Calculated properties

At the transition-state theory on ωB97M-V//PBE0-D3(BJ) level, the gas-phase reaction SnEt4 + HF → SnEt3F + C2H6 (remark: not checked against measurements; the barrier from the reactants' complex may be much higher) shows a log10 of the rate per molecule in s⁻¹ under 100 Pa of the co-reactant (200 °C) of -6.1, a log10 of the rate per molecule in s⁻¹ under 100 Pa of the co-reactant (300 °C) of -4.5 and a log10 of the rate per molecule in s⁻¹ under 100 Pa of the co-reactant (400 °C) of -3.3.